supported Re_2 cluster on bare TaC(100), most stable configuration found, no reaction with the surface by DFT (PBEsol) (remark: the same calculation in r2SCAN+rVV10 missed its lab check) → binding energy per atom against isolated adatoms (positive if bound) 1.09 eV, energy to detach one atom as an isolated adatom 2.19 eV, energy per atom relative to the bulk metal 2.63 eV, binding energy per atom against free atoms (positive if bound) 6.16 eV
a 4-atom Rh cluster on bare IrO2(110), lowest form found, unreacted with the surface by r²SCAN+rVV10 (remark: this method missed its lab check; may include a change of the surface itself; the thin slab distorts) → binding energy per atom against isolated adatoms (positive if bound) 0.76 eV, energy to detach one atom as an isolated adatom 1.48 eV, energy per atom relative to the bulk metal 1.07 eV, binding energy per atom against free atoms (positive if bound) 4.72 eV, energy to split into adsorbed clusters of 2 and 2 atoms 1.04 eV
5-atom rhenium cluster supported on monolayer HfS<sub>2</sub> in the 1T phase, most stable configuration found, no reaction with the surface by r²SCAN+rVV10 (remark: this method missed its lab check; a much lower form may have been missed; a larger cell may hold a lower, longer shape; rests on an intact structure that is metastable against reacting with the surface; the flat form isn't level) → binding energy per atom against isolated adatoms (positive if bound) 0.89 eV, energy to detach one atom as an isolated adatom 1.53 eV, energy per atom relative to the bulk metal 3.22 eV, binding energy per atom against free atoms (positive if bound) 4.74 eV
Sb_2 on θ-TaN(0001) terminated by 1 ML NH at the next N sites, most stable configuration found, no reaction with the surface by r²SCAN+rVV10 (remark: this method missed its lab check; the program warned about an electronic state; the slab's magnetism may be an artefact; an idealized termination) → binding energy per atom against isolated adatoms (positive if bound) 0.79 eV, energy to detach one atom as an isolated adatom 1.57 eV, binding energy per atom against free atoms (positive if bound) 1.69 eV
2-atom Ta nanocluster on β-Si<sub>3</sub>N<sub>4</sub>(10-10) whose surface holds 4.5 NH<sub>2</sub> and 4.5 NH per nm², most stable configuration found, no reaction with the surface by HSE06+D3(BJ)//r²SCAN+rVV10 (remark: the same calculation in r2SCAN+rVV10 missed its lab check; may include a change of the surface itself; rests on an intact structure that is metastable against reacting with the surface) → binding energy per atom against isolated adatoms (positive if bound) 1.54 eV, energy to detach one atom as an isolated adatom 3.07 eV, binding energy per atom against free atoms (positive if bound) 3.44 eV
a 3-atom Pd cluster on a free monolayer of MoS2, with one top S in 16 missing, lowest form found, unreacted with the surface by DFT (PBEsol) (remark: the same calculation in r2SCAN+rVV10 missed its lab check; each separated part has a vacancy of its own; a cluster fell apart in this method; the flat form isn't level) → binding energy per atom against isolated adatoms (positive if bound) -1.08 eV, energy to detach one atom as an isolated adatom -1.51 eV
a 2-atom Nb cluster on Rh(111), lowest form found, unreacted with the surface by RPBE (remark: the same calculation in r2SCAN+rVV10 missed its lab check) → binding energy per atom against isolated adatoms (positive if bound) -0.18 eV, energy to detach one atom as an isolated adatom -0.35 eV, energy per atom relative to the bulk metal 0.19 eV, binding energy per atom against free atoms (positive if bound) 6.20 eV
supported Nb_3 cluster on bare InP(110), most stable structure found, including reactions with the surface by DFT (PBEsol) (remark: the same calculation in r2SCAN+rVV10 missed its lab check; may include a change of the surface itself; an atom lies within the surface; it reacts with the surface, and a lower structure may well be missing) → binding energy per atom against isolated adatoms (positive if bound) 0.65 eV
a 2-atom Mo cluster on Si(100)-(2×1), with one OH and one H on each dimer, and every OH on the same side of the row, lowest form found, including any reaction with the surface by rev-vdW-DF2 (remark: the same calculation in r2SCAN+rVV10 missed its lab check; may include a change of the surface itself; an atom lies within the surface; the lowest form lies wholly beneath the top layer; it reacts with the surface, and a lower structure may well be missing) → binding energy per atom against isolated adatoms (positive if bound) 0.28 eV, energy per atom relative to the bulk metal 2.15 eV, binding energy per atom against free atoms (positive if bound) 4.61 eV
In_4/F-TiN(111) (full F layer on the next N sites), most stable configuration found, no reaction with the surface by RPBE (remark: the same calculation in r2SCAN+rVV10 missed its lab check; an idealized termination) → binding energy per atom against isolated adatoms (positive if bound) 0.38 eV, binding energy per atom against free atoms (positive if bound) 1.12 eV, energy to split into adsorbed clusters of 2 and 2 atoms 1.35 eV
5-atom Rh nanocluster on the clean (10-10) face of wurtzite-type ZnO, most stable configuration found, no reaction with the surface by r²SCAN+rVV10 (remark: this method missed its lab check; the intact adatom is only metastable) → binding energy per atom against isolated adatoms (positive if bound) 1.45 eV, energy to detach one atom as an isolated adatom 2.15 eV
Bi_3 on Mo(110)-(2×1)-O (0.5 ML, threefold hollow sites), most stable configuration found, no reaction with the surface by DFT (PBEsol) (remark: the same calculation in r2SCAN+rVV10 missed its lab check; a cluster changed between flat and heaped in this method) → binding energy per atom against isolated adatoms (positive if bound) -0.02 eV, energy to detach one atom as an isolated adatom -0.04 eV, binding energy per atom against free atoms (positive if bound) 3.24 eV
supported Ir_2 cluster on bare m-ZrO<sub>2</sub>(-111), most stable configuration found, no reaction with the surface by r²SCAN+rVV10 (remark: this method missed its lab check; rests on an intact structure that is metastable against reacting with the surface) → binding energy per atom against isolated adatoms (positive if bound) 1.11 eV, energy to detach one atom as an isolated adatom 2.22 eV, energy per atom relative to the bulk metal 3.36 eV, binding energy per atom against free atoms (positive if bound) 4.22 eV
3-atom antimony cluster on the (0001) surface of cobalt, most stable configuration found, no reaction with the surface by RPBE (remark: the same calculation in r2SCAN+rVV10 missed its lab check; a larger cell may hold a lower, longer shape) → binding energy per atom against isolated adatoms (positive if bound) 0.12 eV, energy to detach one atom as an isolated adatom 0.14 eV, binding energy per atom against free atoms (positive if bound) 3.38 eV
a 2-atom Sn cluster on α-cristobalite SiO2(101) with 2.4 OSiMe3 and 2.4 OH per nm², lowest form found, unreacted with the surface by DFT (PBEsol) (remark: the same calculation in r2SCAN+rVV10 missed its lab check; an atom lies within the surface; may include a change of the surface itself; includes the cost of raising sunken adatoms to the surface) → binding energy per atom against isolated adatoms (positive if bound) 1.02 eV, energy to detach one atom as an isolated adatom 2.05 eV
6-atom tantalum nucleus on the surface of monolayer WS<sub>2</sub>, most stable configuration found, no reaction with the surface by DFT (PBEsol) (remark: the same calculation in r2SCAN+rVV10 missed its lab check; the intact adatom is only metastable; rests on an intact structure that is metastable against reacting with the surface) → binding energy per atom against isolated adatoms (positive if bound) 3.55 eV, energy to detach one atom as an isolated adatom 5.00 eV
Rh_2/H:Ge(100)-(2×1), each dimer atom singly H-capped, most stable structure found, including reactions with the surface by HSE06+D3(BJ)//r²SCAN+rVV10 (remark: the same calculation in r2SCAN+rVV10 missed its lab check; an atom lies within the surface; the lowest form lies wholly beneath the top layer; it reacts with the surface, and a lower structure may well be missing) → binding energy per atom against isolated adatoms (positive if bound) 0.76 eV
a 5-atom Mg cluster on bare tetragonal W2N(001), of the β-Mo2N type, lowest form found, unreacted with the surface by DFT (PBEsol) (remark: the same calculation in r2SCAN+rVV10 missed its lab check; a larger cell may hold a lower, longer shape; the surface is metastable, as it has a lower form) → binding energy per atom against isolated adatoms (positive if bound) 0.27 eV, energy to detach one atom as an isolated adatom 0.30 eV, energy per atom relative to the bulk metal -0.65 eV, binding energy per atom against free atoms (positive if bound) 2.36 eV, energy to split into adsorbed clusters of 3 and 2 atoms 0.62 eV
niobium cluster (n = 6) on a bare alpha-phase Al<sub>2</sub>O<sub>3</sub>(0001) substrate, most stable configuration found, no reaction with the surface by HSE06+D3(BJ)//r²SCAN+rVV10 (remark: the same calculation in r2SCAN+rVV10 missed its lab check) → binding energy per atom against isolated adatoms (positive if bound) 1.65 eV, binding energy per atom against free atoms (positive if bound) 4.85 eV, energy to split into adsorbed clusters of 4 and 2 atoms 2.61 eV
4-atom Zn cluster on the hydroxylated m-HfO<sub>2</sub> (-111) surface, with terminal and bridging OH coverages of 2.3 and 2.3 nm⁻², most stable configuration found, no reaction with the surface by DFT (PBEsol) (remark: the same calculation in r2SCAN+rVV10 missed its lab check) → binding energy per atom against isolated adatoms (positive if bound) 0.26 eV, energy to detach one atom as an isolated adatom 0.72 eV, energy per atom relative to the bulk metal 1.00 eV, binding energy per atom against free atoms (positive if bound) 0.58 eV, energy to split into adsorbed clusters of 2 and 2 atoms 0.80 eV
a 4-atom In cluster on bare β-Mo2N(001), lowest form found, unreacted with the surface by r²SCAN+rVV10 (remark: this method missed its lab check; the slab's magnetism may be an artefact) → binding energy per atom against isolated adatoms (positive if bound) 0.14 eV, energy to detach one atom as an isolated adatom 0.19 eV, binding energy per atom against free atoms (positive if bound) 3.28 eV, energy to split into adsorbed clusters of 2 and 2 atoms 0.55 eV
3-atom rhenium cluster on the (111) surface of iridium, most stable configuration found, no reaction with the surface by RPBE (remark: the same calculation in r2SCAN+rVV10 missed its lab check) → binding energy per atom against isolated adatoms (positive if bound) 0.67 eV, energy to detach one atom as an isolated adatom 1.42 eV, energy per atom relative to the bulk metal 1.49 eV, binding energy per atom against free atoms (positive if bound) 5.55 eV
Ta_2 on W(110)-(2×1)-O (0.5 ML, threefold hollow sites), most stable structure found, including reactions with the surface by DFT (PBEsol) (remark: the same calculation in r2SCAN+rVV10 missed its lab check; it reacts with the surface, and a lower structure may well be missing) → binding energy per atom against isolated adatoms (positive if bound) 0.97 eV, energy per atom relative to the bulk metal 0.31 eV, binding energy per atom against free atoms (positive if bound) 8.62 eV
3-atom rhenium cluster on the (111) surface of platinum, most stable configuration found, no reaction with the surface by DFT (PBEsol) (remark: the same calculation in r2SCAN+rVV10 missed its lab check) → binding energy per atom against isolated adatoms (positive if bound) 0.99 eV, energy to detach one atom as an isolated adatom 1.82 eV, energy per atom relative to the bulk metal 2.00 eV, binding energy per atom against free atoms (positive if bound) 6.78 eV
3-atom tin cluster supported on monolayer PtSe<sub>2</sub> in the 1T phase, most stable configuration found, no reaction with the surface by rev-vdW-DF2 (remark: the same calculation in r2SCAN+rVV10 missed its lab check) → binding energy per atom against isolated adatoms (positive if bound) 0.67 eV, energy to detach one atom as an isolated adatom 1.20 eV
a 2-atom Ir cluster on bare NiSi(010), in the setting Pnma, whose b is the shortest axis, lowest form found, including any reaction with the surface by r²SCAN+rVV10 (remark: this method missed its lab check; may include a change of the surface itself; it reacts with the surface, and a lower structure may well be missing; the thin slab distorts; the surface is metastable, as it has a lower form) → binding energy per atom against isolated adatoms (positive if bound) -0.10 eV, energy per atom relative to the bulk metal -0.72 eV